Calculated properties

Within SCAN+rVV10, tetragonal NiAuSn (space group I4/mmm) (+0.75% uniaxial strain along [100]) is found to have a density of states within about 0.2 eV of the Fermi level of 0.664 states/eV per atom.
monoclinic HfTa₃Rh₄ (space group Cm) (+1.6% biaxial strain in the (001) plane) was studied in DFT (PBEsol), where its density of states within about 0.2 eV of the Fermi level equals 0.822 states/eV per atom, its energy relative to the unstrained cell equals 9.601 meV/atom and its mean in-plane stress, positive in tension equals 5.817 GPa.
Within rVV10, monoclinic ordered Hf₀.₅Zr₀.₅SeTe (space group C2/m) is found to have a density of states within about 0.2 eV of the Fermi level of 0.167 states/eV per atom, a shear modulus (Hill average) of 19.82 GPa, a Young's modulus (Hill average) of 48.59 GPa and a Poisson's ratio (Hill average) of 0.226.
Within DFT-LDA, orthorhombic MoPt₂ (space group Immm) (-0.5% uniaxial strain along [100]) is found to have a density of states within about 0.2 eV of the Fermi level of 0.634 states/eV per atom and a mean Fermi velocity of 5.174 10⁵ m/s.
tetragonal Ti₂HfVGe₂ (space group P4̄m2) was studied in vdW-DF3-opt2, where its density of states within about 0.2 eV of the Fermi level equals 0.866 states/eV per atom.
Within LDA (VWN), tetragonal Ca₄AuGa (space group P4/mmm) is found to have a density of states within about 0.2 eV of the Fermi level of 0.747 states/eV per atom.
Within HSE06 hybrid DFT, tetragonal PdB (space group I4/mmm) is found to have a density of states within about 0.2 eV of the Fermi level of 0.207 states/eV per atom and a mean Fermi velocity of 5.453 10⁵ m/s.
tetragonal ScPd₂Au (space group P4/mmm) was studied in rVV10, where its density of states within about 0.2 eV of the Fermi level equals 0.227 states/eV per atom and its mean Fermi velocity equals 3.632 10⁵ m/s.